Computed values

Q: What does HISS give for a near-interface Ga dangling bond with three N back-bonds at Al₂SiO₅/GaN(0001) (0.9 Å into the GaN from interface 1, the Ga face, (0001), of GaN against Al2SiO5, total charge 0, reaction: Ga-H + H′2 → Ga-H′ + HH′) (remark: one path at one site in one model; not checked against measurements)?
A: The E(initial) w.r.t. isolated passivated site (q = 0) + gas-phase H₂ is 1.04 eV, the saddle-point energy measured from the neutral passivated site and a gas-phase H₂ molecule at infinite separation is 2.09 eV and the energy of the final state with respect to the neutral passivated site alone and a free H₂ molecule is 1.29 eV.

Q: What does r2SCAN+rVV10 give for an Al2=O• dangling bond near the a-Al₂O₃/1L MoS₂ interface (1.6 Å into the amorphous Al2O3 from interface 1, total charge 0, reaction: O-H + H′2 → O-H′ + HH′) (remark: one path at one site in one model; an end point may not be fully relaxed; the path dips below its start; not checked against measurements)?
A: The E(initial) w.r.t. isolated passivated site (q = 0) + gas-phase H₂ is -0.13 eV.

Q: What does RPBE give for a near-interface O dangling bond (one Si back-bond) for SiO₂ on Si₀.₇₅Ge₀.₂₅(110) biaxially strained to the Si lattice constant (5.7 Å into the amorphous SiO2 from interface 1, total charge 0, reaction: O-H + H′2 → O-H′ + HH′) (remark: one path at one site in one model; the same calculation in HSE06 missed its lab check)?
A: The E(initial) w.r.t. isolated passivated site (q = 0) + gas-phase H₂ is 0.28 eV, the saddle-point energy measured from the neutral passivated site and a gas-phase H₂ molecule at infinite separation is 2.95 eV and the energy of the final state with respect to the neutral passivated site alone and a free H₂ molecule is 0.28 eV.